First-principles data

TaWC in P3m1 | DFT-PBEsol | electronic DOS in a window of about ±0.4 eV centered on the Fermi energy 0.349 states/eV per atom
elemental selenium (Se) in P3<sub>1</sub>21, trigonal, neutral oxygen interstitial defect, 27-atom cell, from the pure elements | DFT-PBEsol | E<sub>form</sub> -0.11 eV